First-principles data

Crystal & Space group & System & Functional & Remark & Result \\
\hline
B2 Mg3 O8 Pt1 & C2/m, #12 & electron transport & HSE06 + spin-orbit coupling & The electrons are so heavy that they may hop rather than move in bands, which the calculation assumes & highest power factor over relaxation time (300 K) 14 ×10¹⁰ W/(m K² s); highest power factor over relaxation time (600 K) 18 ×10¹⁰ W/(m K² s); highest power factor over relaxation time (900 K) 19 ×10¹⁰ W/(m K² s) \\
Mg3Te2Se & Cc & electrons & HSE06 + spin-orbit coupling & - & highest power factor over relaxation time (300 K) 5.4 ×10¹⁰ W/(m K² s); highest power factor over relaxation time (600 K) 18 ×10¹⁰ W/(m K² s); highest power factor over relaxation time (900 K) 31 ×10¹⁰ W/(m K² s) \\
B2 O4 Pd1 & I-42d, #122 & electron transport & r2SCAN + spin-orbit coupling & The undoped crystal's own electrons and holes change the coefficient by 10 μV/K or more up to 10¹⁸ per cm³ at 900 K, and the second set's often at heavier doping and lower temperature too. Those values hang on the gap, and on giving electrons and holes the same relaxation time. r2SCAN usually makes a gap too narrow. HSE06 gives these bands a gap of 2.92 eV & highest power factor over relaxation time (300 K) 5.7 ×10¹⁰ W/(m K² s); highest power factor over relaxation time (600 K) 13 ×10¹⁰ W/(m K² s); highest power factor over relaxation time (900 K) 16 ×10¹⁰ W/(m K² s) \\
CaMgO2 & Pnma & electrons & HSE06 + spin-orbit coupling & - & highest power factor over relaxation time (with a coefficient of at least 100 microvolt per K, 900 K) 15 ×10¹⁰ W/(m K² s) \\
Bi3 In1 Se6 & R3m, #160 & electron transport & r2SCAN + spin-orbit coupling & The undoped crystal's own electrons and holes change the coefficient by 10 μV/K or more up to 10¹⁹ per cm³ at 600 K and up to 10¹⁹ at 900 K, and the second set's often at heavier doping and lower temperature too. Those values hang on the gap, and on giving electrons and holes the same relaxation time. r2SCAN usually makes a gap too narrow. HSE06 gives these bands a gap of 0.30 eV & highest power factor over relaxation time (300 K) 2.0 ×10¹⁰ W/(m K² s); highest power factor over relaxation time (600 K) 7.6 ×10¹⁰ W/(m K² s); highest power factor over relaxation time (900 K) 17 ×10¹⁰ W/(m K² s) \\
double perovskite La2MgGeO6 & - & hole transport & r2SCAN + spin-orbit coupling & - & highest power factor over relaxation time (300 K) 50 ×10¹⁰ W/(m K² s); highest power factor over relaxation time (600 K) 64 ×10¹⁰ W/(m K² s); highest power factor over relaxation time (900 K) 68 ×10¹⁰ W/(m K² s) \\
ordered Mg0.5Cd0.5Te0.75Se0.25 & C2, #5 & hole transport & HSE06 + spin-orbit coupling & - & highest power factor over relaxation time (300 K) 7.1 ×10¹⁰ W/(m K² s); highest power factor over relaxation time (600 K) 21 ×10¹⁰ W/(m K² s); highest power factor over relaxation time (900 K) 35 ×10¹⁰ W/(m K² s) \\
Cu1 Ga1 Mg2 Se4 & I-42m, #121 & electron transport & HSE06 + spin-orbit coupling & - & highest power factor over relaxation time (300 K) 1.7 ×10¹⁰ W/(m K² s); highest power factor over relaxation time (600 K) 5.5 ×10¹⁰ W/(m K² s); highest power factor over relaxation time (900 K) 13 ×10¹⁰ W/(m K² s) \\